First-principles data

ScTeSe4 in C2/m
functional: r²SCAN+rVV10
magnetic moment: 0.00 μB per atom

L12 ScRh3
functional: r2SCAN meta-GGA
shear modulus μ: 92 GPa
Young's modulus of elasticity: 240 GPa

ZrNiGa in P-62m
functional: DFT (PBEsol)
volume: 15.2 Å3/atom

AlB15Se16 in Cm
functional: r²SCAN+D4
shear modulus μ: 35 GPa
Young's modulus of elasticity: 84 GPa

SbSe in P-3m1
functional: HSE06 hybrid DFT
calculated band gap: 0.00 eV

Bi12SnO20(2 1 1) surface in I23
functional: r2SCAN meta-GGA
surface energy σ: 0.55 J m⁻²

BaHf(PO4)2 in C2/m
functional: r2SCAN meta-GGA
shear modulus μ: 38 GPa
Young's modulus of elasticity: 95 GPa

TcFe4 in Fmmm
functional: r2SCAN meta-GGA
ρ_calc: 8.62 g/cc
energy relative to the most stable decomposition products: 30 meV/atom
E_coh per atom: 4.95 eV atom⁻¹
Fermi-level density of states: 0.69 per eV per atom